r2SCAN meta-GGA gives Nb4AuIn (space group Cmmm) an average Bader charge of Nb of 0.33 e, an average Bader charge of Au of -1.31 e and an average Bader charge of In of 0.00 e.
r²SCAN+rVV10 predicts that In6IBr5 (space group C2/m) has a theoretical Eg (direct) of 0.85 eV and a theoretical band gap with SOC of 0.82 eV.